Computed values

compound & symmetry & case & observed & theory & result \\
\hline
Zn$_3$SnHg$_2$S$_6$ & P1 & - & - & hybrid DFT (HSE06) & theoretical density 5.297 g/cm3; avg. NN distance r$_{NN}$ 2.416 Å; cell parameter a 6.726 Å; cell length b 6.974 Å; lattice parameter c 6.994 Å; avg. NN distance at the Sn site (4 neighbors) 2.783 Å \\
1T-TiSe$_2$ & P-3m1 & 4 GPa, relaxed from P-3c1 & TiSe2 (hexagonal, P-3m1) at ambient pressure: density 5.26 g/cm³ & r2SCAN+D3(BJ) & theoretical density 5.697 g/cm3; avg. NN distance r$_{NN}$ 2.520 Å; minimum pair distance r$_{min}$ around Ti sites 2.520 Å \\
CdGe$_4$Se$_5$ & I4/mmm & - & - & DFT (PBEsol) & theoretical density 6.115 g/cm3; avg. NN distance r$_{NN}$ 2.777 Å; cell parameter a 3.943 Å; lattice parameter c 27.86 Å; avg. NN distance at the Ge site (6 neighbors) 2.786 Å \\
Hf$_2$V$_2$CN$_3$ & Cmmm & - & - & DFT (r2SCAN) & theoretical density 10.16 g/cm3; avg. NN distance r$_{NN}$ 2.109 Å; cell parameter a 6.186 Å; cell length b 8.751 Å; lattice parameter c 3.098 Å; avg. NN distance at the Hf site (6 neighbors) 2.189 Å \\